DFT results

1. BeCuAgSiS4 (I-4): PBEsol+D3 hole effective mass (harmonic mean over directions) 0.519 m_0
2. SnCu3Rh6Si2 (Immm, orthorhombic): optPBE-vdW mean atomic volume 14 Å^3/atom
3. AuRbCsCl (F-43m, cubic): r2SCAN meta-GGA (remark: without LO-TO splitting) highest Γ-point phonon frequency 90 cm^-1
4. BiSeO (I4/mmm, tetragonal), uniaxial strain ∥ [001]: +2%, transverse dimensions constant: DFT (PBEsol) average nearest-neighbor distance 2.361 angstrom, shortest Se–neighbor distance in the first coordination shell 2.368 angstrom, d_max from Se to its first coordination shell 2.368 angstrom
5. SnZn3Se2Te2 (R3m): r2SCAN+rVV10 calculated E_g 0.7 eV
6. InAl5As6 (P-31m, trigonal), -2% strain applied along the [1-100] axis: PET-OMat-S (machine-learned potential) mean atomic volume 20 Å^3/atom
7. Zr3Mg5 (I4/mmm, tetragonal): vdW-DF2 mean atomic volume 23 Å^3/atom
8. SnGeSi6 (P-42m), -1.2% biaxial strain in the (001) plane: HSE06 hybrid DFT calculated lowest direct band-gap energy E_dir 0.570 eV